crystal	symmetry	case	theory	remark	result
monoclinic BiGa₃N₄	Pm, #6	-	GFN1-xTB (tight binding)	-	G_VRH 27.87 GPa; Hill-averaged Young's modulus 75.99 GPa; Poisson's ratio (Hill) 0.363; isotropic aggregate VP 4.358 km/s; polycrystalline shear wave velocity 2.019 km/s; elastic-constant Debye temperature TD 278.3 K
orthorhombic Al₂BP₃	C222₁, #20	C2 order	r2SCAN	doubtful: it includes the strain energy of another functional's geometry	relative energy vs. I4̄m2 ordering -75.47 meV atom⁻¹
cubic tungsten trisulfide	Pm3̄m, #221	-	AM05	-	DOS near EF (about ±0.2 eV) 0.612 states/eV per atom; mean Fermi velocity ⟨vF⟩ 5.600 10⁵ m/s
Co3Pd2Ni2	R3m	-	PET-OMat-S (machine-learned potential)	-	E_f 0.07 eV per atom
ordered W₀.₅Mo₀.₅S₂	-	2D sheet, +1% biaxial strain in its plane	HSE06@PBE	-	theoretical bandgap 2.08 eV
orthorhombic ordered GaP₀.₇₅As₀.₂₅	Pmm2, #25	-	LDA	-	lowest q = 0 optical phonon frequency ν_opt (minus sign if imaginary) 77.54 cm-1
rhombohedral CdMnTe₂	R3m, #160	at 1.5 GPa	PBEsol	-	cell volume per atom 31.2 Å3/atom
trigonal BN₂Sc	P3̄m1, #164	-	LDA	doubtful: it includes the strain energy of another functional's geometry	E_f -0.70 eV per atom
orthorhombic Ca₃F₈Fe	Cmcm, #63	-	PBE+U	-	cell volume per atom 15.3 Å3/atom
orthorhombic AlGaInP₃	Imm2, #44	-	HSE06@PBE	-	theoretical bandgap 2.10 eV
monoclinic NbO₈Ti₃	C2/m, #12	+1.5% biaxial strain in the (001) plane	PBE	doubtful	DOS near EF (about ±0.4 eV) 0.362 states/eV per atom; DOS spin polarization near EF 31.41 %
hexagonal AlB₅N₆	P6̄m2, #187	-	LDA	doubtful: it includes the strain energy of another functional's geometry	E_f -0.93 eV per atom
SnSb2Se2Te2	R-3m	-0.8% biaxial strain in the (0001) plane	r2SCAN	-	theoretical bandgap 0.00 eV
orthorhombic O₂ScTa	Pnnm, #58	-	PBEsol	-	theoretical bandgap 0.00 eV
tetragonal Cd₂CuGaS₄	I4̄2m, #121	-3.6% biaxial strain in the (100) plane	r2SCAN	-	lowest q = 0 optical phonon frequency ν_opt (minus sign if imaginary) 57.75 cm-1
Bi3SbSTe5	P1	+0.75% shear strain between [010] and [100]	PBE+D3	-	theoretical bandgap 0.27 eV